Crystal	Space group	Theory	Result
ZnAlInS2Te2	C2, No. 5	HSE06@PBE	computed electronic band gap 1.72 eV
Sc2CoGa	P4/mmm	MACE-MPA-0 (machine-learned potential)	Voigt–Reuss–Hill shear modulus 47.03 GPa; Young's modulus (Voigt–Reuss–Hill average) 119.7 GPa; single-crystal elastic constant C11 140.2 GPa; single-crystal elastic constant C12 60.28 GPa; single-crystal elastic constant C13 67.61 GPa; single-crystal elastic constant C33 118.8 GPa